Compound; Space group; System; Functional; Remark; Result; experiment
KLiCu2Br4; I222; (001) surface, 12.5 Å film; HSE12s; doubtful: it includes the strain energy of another functional's geometry; surface energy 0.06 J/m²; -
SnCoHf; P-62c, #190; neutral Sn-on-Co antisite (9-fold site), supercell of 36 atoms; HSE06; -; density of states within about 0.4 eV of the Fermi level 0.337 states/eV per atom; -
LaCaSi2; -; film, in (001) orientation,, thickness ≈ 13 Å, indices referred to the ordered cell, Ge substituted for the outermost Si; GGA-PBEsol; -; work function 3.78 eV; -
Al2InAs2Sb; P3m1, #156; neutral Sb-site vacancy (next to 4 In), supercell of 48 atoms; LDA; -; theoretical gap between filled and empty levels 0.000 eV; -
Pb3S2Te; P-1, #2; -; HSE06; -; "theoretical widest gap near the Fermi level 1.013 eV; theoretical gap between filled and empty levels 1.013 eV"; -
ZnBeS2 (010) surface; Pmn2_1, #31; slab thickness = 14.5 Å; rev-vdW-DF2+U; -; theoretical band gap 3.07 eV; -
VZrO4; C2/m, #12; neutral O-site vacancy (site 1 of 4), supercell of 36 atoms; PBE0; -; "theoretical widest gap near the Fermi level 2.891 eV; theoretical gap between filled and empty levels 2.891 eV; net spin moment of the cell 8 μB; largest spin moment on one atom 1.548 μB"; -
CoPd2Ni4; R3m; -; EAM (force field); -; bulk modulus 154 GPa; -
Al2AuAgO4; P-6m2, #187; -; SevenNet-l3i5 (machine-learned potential); -; bulk modulus 160 GPa; -
Co3Hf2Sc2 (0001) surface; R-3m, #166; slab thickness = 14.0 Å; GGA-PBEsol; -; density of states within about 0.2 eV of the Fermi level 0.515 states/eV per atom; -
orthorhombic copper germanate; Pmma, #51; Ge-site Cd, 1 of 6 replaced; rVV10; not the ground state; "net spin moment of the cell 4 μB; largest spin moment on one atom 0.586 μB"; -
tetragonal perovskite strontium hafnate; -; Hf-site Ir, 1 of 8 replaced; HISS; doubtful; theoretical widest gap near the Fermi level 2.640 eV; undoped SrHfO3 (cubic perovskite, Pm-3m): band gap = 6.1 eV
MgCu3Zn2; -; (10-10) film, about 11 Å thick, with Pt for the outermost Cu; r²SCAN; -; density of states within about 0.2 eV of the Fermi level 0.307 states/eV per atom; -
Hg2SnCdSe4; Pmn2_1, #31; -; HSE06; -; theoretical smallest direct gap 1.520 eV; -
Sn3Si11C2; P3m1; Ge substituting for Sn (site 1 of 3), 1 in 9; GGA-PBEsol; -; substitution energy -0.82 eV; -
AlCu5Pt4; P-1, #2; -; HSE06; -; density of states within about 0.4 eV of the Fermi level 0.237 states/eV per atom; -
TaHf2Se3Te3; Cm, #8; -; r²SCAN+D3(BJ); -; "lattice constant a 14.74 Å; lattice constant b 3.762 Å; lattice constant c 9.302 Å; density 7.894 g/cm³; mean distance to the nearest neighbour 2.694 Å; β of the conventional cell 109.2 °"; -
Zn2HgS2Te; Imm2, #44; Hg-site In, 1 of 5 replaced; vdW-DF-cx; -; theoretical gap between filled and empty levels 0.000 eV; -
CoCaSb2; -; film, in (101) orientation,, thickness ≈ 8 Å, indices referred to the ordered cell, Sn substituted for the outermost Sb; TASK; -; work function 3.59 eV; -
Tl2TeCl2Br4; C2/m, #12; -; PET-MAD-S 1.6 (machine-learned potential); -; volume 32.2 Å³ per atom; -
TiO; P-62m; Zn substituting for Ti (6-fold site), 1 in 18; r²SCAN+D3(BJ); -; density of states within about 0.4 eV of the Fermi level 0.181 states/eV per atom; -
ZnAlNO; Pca21; (100) surface, 11.0 Å film; LDA; -; electron affinity 4.06 eV; -
CdTe; Pnma; (001) surface, 7.7 Å film; LDA; doubtful: it includes the strain energy of another functional's geometry; surface energy 0.14 J/m²; -
kotulskite (palladium monotelluride); -; -; GGA-PBEsol; -; formation energy -0.34 eV per atom; formation enthalpy = -37.7 kJ/mol (kotulskite, 298.15 K)